1. orthorhombic AlO4W [Cmmm, orthorhombic], bromine atom occupying a tungsten lattice site, 1 in 4: MS-B86bl (remark: doubtful: the average over energy may be far from the value at the Fermi level itself, and can even change the other way) density of electronic states g(E) within roughly 0.4 eV on either side of the Fermi level 0.222 states/eV per atom
2. tetragonal PtSe (101) [P42/m, tetragonal], 9.6 Å film: PET-OMat-S (machine-learned potential) γ_surf 0.74 J/m2
3. AlCV2, thin film exposing the (11-20) face, about 7 Å thick (on the ordered crystal's own axes), with Si for the outermost Al: DFT (PBEsol) workfunction 3.86 eV
4. trigonal Au2Ca2PSb [P3m1, trigonal], sulfur atom occupying an antimony lattice site, 1 in 9: r2SCAN meta-GGA lattice parameter a 4.463 angstrom, cell length c 8.019 angstrom, average distance from the impurity site to the 3 nearest atoms 2.480 angstrom, per-atom volume change ΔV/V_0 -0.933 %
5. tetragonal F6MgMnRb2 [P4/mmm, tetragonal]: PBEsol+U (remark: not the ground state) net magnetization 0.50 μB per atom
6. monoclinic BaP2Pd8 [C2/m, monoclinic]: DFT (PBEsol) bulk modulus K 145 GPa
7. LaNiO6I [P312], (11-20) surface, 7.8 Å film: CHGNet 0.3.0+D3(BJ) (machine-learned potential) γ_surf 1.14 J/m2
8. NbCu2Zn3 [P4/mmm], (110) surface, 4.0 Å film: r2SCAN meta-GGA average nearest-neighbour interatomic distance 2.529 angstrom, film thickness (nucleus to nucleus) 2.151 angstrom, minimum nearest-neighbour distance 2.481 angstrom
9. B20 NiSi [P213], Cd substituting for Ni, 1 in 16: DFT-LDA (remark: doubtful: it includes the strain energy of another functional's geometry) ΔE_sub 4.26 eV
10. orthorhombic-II HfO2, arsenic atom occupying an oxygen lattice site (3-fold site), 1 in 16: r2SCAN+D3(BJ)-ATM M_tot per cell 1 μB, maximum local spin moment 0.383 μB
11. tetragonal MgS [P42/mnm, tetragonal]: PET-MAD-S 1.6+D3(BJ) (machine-learned potential) VRH shear modulus G 14.39 GPa, E_Hill 39.65 GPa, elastic stiffness c11 58.79 GPa, elastic stiffness c12 46.08 GPa, elastic stiffness c13 49.44 GPa, elastic stiffness c33 96.73 GPa
12. CsRb4CuSb2 [R-3m]: HSE06 hybrid DFT atomic volume 41.5 Å³/atom
13. hexagonal As2Ca6Ni [P-62m, hexagonal], neutral missing arsenic atom, 27-atom cell, from the pure elements: DFT (PBEsol) defect formation energy 3.21 eV
14. L1₁-ordered CuPt, germanium atom occupying a platinum lattice site, 1 in 16: HSE06 hybrid DFT (remark: doubtful) ΔE_sub 0.19 eV
15. tetragonal CaCo2GeSi [I4mm, tetragonal]: SCAN+rVV10 density of electronic states g(E) within roughly 0.4 eV on either side of the Fermi level 0.419 states/eV per atom
16. rhombohedral CoGe2Sr [R-3m, rhombohedral], neutral missing strontium atom, 32-atom cell, from the pure elements: r2SCAN meta-GGA defect formation energy 2.81 eV
17. monoclinic As3In8N3P2 [Pm, monoclinic], neutral missing nitrogen atom (site 2 of 3), 32-atom cell, from the pure elements: DFT (PBEsol) defect formation energy 0.21 eV
18. tetragonal AlNTi (100) [I-4m2, tetragonal], 8.3 Å film: optB86b-vdW workfunction 3.66 eV
19. tetragonal SiTi2 [I4/mcm, tetragonal]: mBEEF atomic volume 15.3 Å³/atom
20. Sc13WSi14 [C2]: r2SCAN+SOC density of electronic states g(E) within roughly 0.4 eV on either side of the Fermi level 0.480 states/eV per atom
21. orthorhombic N2SiZn, tantalum atom occupying a zinc lattice site, 1 in 8: r2SCAN meta-GGA ΔE_sub 3.93 eV
22. Ti2PtCuAl2 [P-6m2]: WC density of electronic states g(E) within roughly 0.2 eV on either side of the Fermi level 0.866 states/eV per atom
23. trigonal Al2NiTi [P3m1, trigonal], neutral oxygen in an interstitial position, 36-atom cell: DFT (PBEsol) density of electronic states g(E) within roughly 0.4 eV on either side of the Fermi level 0.661 states/eV per atom
24. cubic Bi4Ce3Pt3 [I-43d, cubic], germanium atom occupying a bismuth lattice site, 1 in 16: HSE06 hybrid DFT theoretical largest energy gap near the Fermi level 0.563 eV, theoretical energy gap between occupied and unoccupied states 0.000 eV [measured: undoped Bi4Ce3Pt3 (Y3Au3Sb4 type, I-43d): band gap 0.01 eV (small hybridization gap)]